Computed values

InAl3As4 [P-43m], interstitial N, an ordered alloy; r2SCAN with HSE06 band edges (remark: a lower state may be missing); zero phonon line (electron capture at charge 0): 1.16 eV; relaxation energy (electron capture at charge 0): 0.49 eV; mean phonon energy (electron capture at charge 0): 36 meV; lower bound on the Huang Rhys factor (electron capture at charge 0): 13.5; classical barrier to nonradiative capture (electron capture at charge 0): 0.23 eV; emission width at 300 K (electron capture at charge 0): 0.40 eV
AlSb (aluminum antimonide), Pd atom occupying an Al lattice site; r2SCAN+rVV10 with HSE06 band edges; zero phonon line (electron capture at charge 0): 0.97 eV; relaxation energy (electron capture at charge 0): 0.17 eV; mean phonon energy (electron capture at charge 0): 24 meV; lower bound on the Huang Rhys factor (electron capture at charge 0): 6.9; classical barrier to nonradiative capture (electron capture at charge 0): 0.97 eV; emission width at 300 K (electron capture at charge 0): 0.23 eV